Crystal; Space group; Case; Functional; Density of states N(E) averaged over approximately EF ± 0.2 eV [states/eV per atom]
WVTi; #129; (100) slab, 10.8 Å film; HSE06; 0.807
MgLaSn; P4/nmm; -; r²SCAN; 0.859